{"compound": "SrPdMnGe2", "space_group": "F222", "method": "HISS", "density of states within about 0.4 eV of the Fermi energy [states/eV per atom]": 0.312, "electron spin polarization in an energy window around EF [%]": 17.86, "largest on-site spin moment [μB]": 4.451}
{"compound": "Ti3PtS3Se5", "space_group": "P3m1", "method": "r2SCAN meta-GGA", "density of states within about 0.4 eV of the Fermi energy [states/eV per atom]": 0.261}
{"compound": "NbVMo2Se8", "space_group": "Pmm2", "method": "HSE06+D3(BJ)", "density of states within about 0.4 eV of the Fermi energy [states/eV per atom]": 0.200, "electron spin polarization in an energy window around EF [%]": -25.45, "largest on-site spin moment [μB]": 1.129}
{"compound": "tetragonal TiNbC", "space_group": "I4₁md", "system": "lattice parameters set to TiVC values", "method": "r2SCAN+SOC", "density of states within about 0.4 eV of the Fermi energy [states/eV per atom]": 0.520}
{"compound": "tetragonal Ti₃MoCo₂", "space_group": "P4/mmm", "method": "SCAN", "density of states within about 0.4 eV of the Fermi energy [states/eV per atom]": 0.869}
{"compound": "monoclinic V₈NiPd₂Pt", "space_group": "C2/m", "method": "optB88-vdW", "density of states within about 0.4 eV of the Fermi energy [states/eV per atom]": 1.061}
{"compound": "1T-NbS₂", "space_group": "P-3m1", "method": "DFT-LDA", "density of states within about 0.4 eV of the Fermi energy [states/eV per atom]": 0.528}
{"compound": "tetragonal Ru₂NiAl₂", "space_group": "I4mm", "method": "HSE06 hybrid DFT", "density of states within about 0.4 eV of the Fermi energy [states/eV per atom]": 0.633}